Simulation summary

Formula  Functional  Remark  Transition-state N–H bond length for the bond being broken [Å]  d_TS(H-O), forming bond [Å]  ν_imag of the transition state (magnitude, slab frozen) [cm⁻¹]  q_ads(TS), net Bader charge [e]  Change in forward activation energy on including zero-point energy [eV]
NH2* + O* -> NH* + OH* on Si/Ti-terminated C54 TiSi2 (131) (lattice parameters a < b < c)  rev-vdW-DF2  a much lower path may exist  1.34  1.20  1187  -1.76  -0.17